First-principles data

| formula | symmetry | system | functional | result |
|---|---|---|---|---|
| LiBTe2 | I-42d | temperature: 300 | Boltzmann equation in r2SCAN+rVV10 | average κ_L at room temperature (BTE, r2SCAN) 6.92 W/m-K; lattice thermal conductivity along the least conductive direction at room temperature (dispersion-corrected r2SCAN) 6.50 W/m-K; anisotropy factor κ_lat(max)/κ_lat(min) at room temperature from the BTE with the r2SCAN meta-GGA 1.18; mean ratio of phonon line width to phonon frequency at room temperature (DFT-BTE, r2SCAN) 1.75 %; coherence fraction κ_C/(κ_P + κ_C) at room temperature from r2SCAN BTE calculations 1.53 % |
| stannite-type Cu2ZnSiTe4 | - | temperature: 300 | Boltzmann equation in r2SCAN | average κ_L at room temperature (BTE, r2SCAN) 8.41 W/m-K; lattice contribution to the thermal conductivity along the least conducting axis at room temperature, calculated by solving the BTE with the r²SCAN functional 7.22 W/m-K; anisotropy factor κ_lat(max)/κ_lat(min) at room temperature from the BTE with the r2SCAN meta-GGA 1.25; mean ratio of phonon line width to phonon frequency at room temperature (DFT-BTE, r2SCAN) 1.02 %; coherence fraction κ_C/(κ_P + κ_C) at room temperature from r2SCAN BTE calculations 1.16 % |
| InI3 | P-3 | temperature: 300 | Boltzmann equation in r2SCAN | average κ_L at room temperature (BTE, r2SCAN) 0.43 W/m-K; lattice contribution to the thermal conductivity along the least conducting axis at room temperature, calculated by solving the BTE with the r²SCAN functional 0.39 W/m-K; anisotropy factor κ_lat(max)/κ_lat(min) at room temperature from the BTE with the r2SCAN meta-GGA 1.16; mean relative phonon linewidth at room temperature (r2SCAN) 5.6 %; r2SCAN coherence fraction κ_C/(κ_P + κ_C) at room temperature 43 % |
| MgBeSe2 | P-4m2 | temperature: 300 | Boltzmann equation in r2SCAN+rVV10 | average κ_L at room temperature (BTE, r2SCAN) 25.27 W/m-K; lattice thermal conductivity along the least conductive direction at room temperature (dispersion-corrected r2SCAN) 20.6 W/m-K; anisotropy factor κ_lat(max)/κ_lat(min) at room temperature from the BTE with the r2SCAN meta-GGA 1.34; mean ratio of phonon line width to phonon frequency at room temperature (DFT-BTE, r2SCAN) 0.70 %; coherence fraction κ_C/(κ_P + κ_C) at room temperature from r2SCAN BTE calculations 0.00 % |